Simulation summary

Compound & Space group & Method & Remark & Result \\
\hline
Cl1 Mn1 O1 & P2$_{1}$/m & hybrid DFT (HSE06) & - & calculated monolayer band gap 2.26 eV \\
Bi2 I2 Se1 Te1 & Pm & hybrid DFT (HSE06) & - & calculated monolayer band gap 2.03 eV \\
Co1 Ni1 P2 S6 & C2 & hybrid DFT (HSE06) & - & calculated monolayer band gap 2.96 eV \\
CdS2O3·2H2O & P21/c & r²SCAN+rVV10 & - & calculated monolayer band gap 4.06 eV; calculated minimum direct band gap of the monolayer 4.18 eV \\
Al1 F3 H2 O2 Pb1 & P-1 & hybrid DFT (HSE06) & - & calculated monolayer band gap 6.00 eV \\
CoPtSe4 & P2/m & r²SCAN+rVV10 & - & calculated monolayer band gap 0.00 eV \\
Bi2 Sn3 Te6 & R-3m & hybrid DFT (HSE06) & - & calculated monolayer band gap 0.67 eV \\
Ag1 Se3 Te2 & I4/mmm & r²SCAN+rVV10 & - & calculated monolayer band gap 0.00 eV \\
ErTmGeI2 & R3m & hybrid DFT (HSE06) & 4f levels left out & calculated monolayer band gap 0.57 eV \\
Bi1 Ca1 F1 Se2 & P4/nmm & hybrid DFT (HSE06) & - & calculated monolayer band gap 1.14 eV \\
O9 Se3 Tl2 & P2$_{1}$/c & hybrid DFT (HSE06) & - & calculated monolayer band gap 3.99 eV \\
Ir1 Nb9 S20 & P-1 & r²SCAN+rVV10 & - & calculated monolayer band gap 0.00 eV \\